Calculated properties

r²SCAN shifted to the HSE06 gap predicts that NaCu3O2 (space group Ibam) has a computed excess of the optical onset over the energy gap of 0.14 eV, a photon energy hν at the 10 per micron onset of direct absorption of 3.30 eV, an α_dir(589 nm) of 0.00 per μm and a photovoltaic efficiency limit of a 0.5 μm film from direct optical transitions of 12.7 %.